First-principles data

Q: What does DFT-r2SCAN give for the B_C–Ge_Si pair in 4H-CSi?
A: The (0/1+) defect level above the top of the valence band is -0.09 eV and the acceptor ionization energy (1−/0) is 0.36 eV.

Q: What does r2SCAN with HSE06 band edges give for Sb on Ge's site in CdGeN2 (I-42d)?
A: The (0/1+) defect level above the top of the valence band is 2.01 eV and the donor ionization energy (0/1+) is 0.02 eV.

Q: What does r2SCAN with HSE06 band edges give for the point defect Sb_Ge in orthorhombic BeGeN2 (Pna2_1) (remark: further charges may be stable)?
A: The (1−/1+) defect level above the top of the valence band is 3.72 eV and the (1−/1+) defect level below the bottom of the conduction band is 1.31 eV.

Q: What does DFT-HSE06 give for the point defect Mo_i in tetragonal BaMo4O16P2 (I-42m)?
A: The (1−/1+) defect level above the top of the valence band is 1.67 eV, the (1−/1+) defect level below the bottom of the conduction band is 1.55 eV, the (2−/1−) defect level above the top of the valence band is 2.92 eV and the (2−/1−) defect level below the bottom of the conduction band is 0.30 eV.

Q: What does DFT-HSE06 give for the point defect Nb_U in rhombohedral O12Tm6U (R-3) (remark: 4f levels left out)?
A: The (1−/1+) defect level above the top of the valence band is 0.85 eV and the (1−/1+) defect level below the bottom of the conduction band is 2.87 eV.

Q: What does r2SCAN with HSE06 band edges give for the point defect Li_Zn in rhombohedral GaInO6Zn3 (R3m) (site 3a at 0 0 0.12)?
A: The acceptor ionization energy (1−/0) is 0.65 eV and the (1−/0) defect level below the bottom of the conduction band is 2.15 eV.

Task: estimate the DFT-HSE06 result for the point defect O_N in trigonal CaMg2N2 (P-3m1).
Answer: (0/1+) defect level above the top of the valence band 3.24 eV and donor ionization energy (0/1+) 0.01 eV

Task: estimate the DFT-HSE06 result for the point defect S_O in triclinic AuClO3Se (P-1) (site 2i at 0.09 0.0 0.68).
Answer: (1+/2+) defect level above the top of the valence band 0.03 eV, (1+/2+) defect level below the bottom of the conduction band 2.72 eV, (0/1+) defect level above the top of the valence band 0.42 eV and donor ionization energy (0/1+) 2.34 eV

Task: estimate the DD-RSH-CAM result for the point defect Zr_La in orthorhombic GaLaO5Sr2 (Fmmm).
Answer: (1−/1+) defect level above the top of the valence band 4.96 eV and (1−/1+) defect level below the bottom of the conduction band 1.34 eV

Q: What does r2SCAN+rVV10 with HSE06 band edges give for the point defect La_Ca in orthorhombic BaCaMgPSb (Cmc2_1)?
A: The (0/1+) defect level above the top of the valence band is 1.28 eV and the donor ionization energy (0/1+) is 0.02 eV.

Q: What does r2SCAN+rVV10 with HSE06 band edges give for the point defect P_i in orthorhombic As3In4P (Pmm2)?
A: The (0/1+) defect level above the top of the valence band is 0.61 eV and the donor ionization energy (0/1+) is 0.02 eV.

Task: estimate the DFT-HSE06 result for the point defect S_O in monoclinic HfO4Zr (P2_1) (site 2a at 0.43 0.14 0.37) (remark: further charges may be stable).
Answer: (2+/4+) defect level above the top of the valence band 1.44 eV, (2+/4+) defect level below the bottom of the conduction band 4.30 eV, (0/2+) defect level above the top of the valence band 1.98 eV, (0/2+) defect level below the bottom of the conduction band 3.75 eV, acceptor ionization energy (1−/0) 5.31 eV and (1−/0) defect level below the bottom of the conduction band 0.42 eV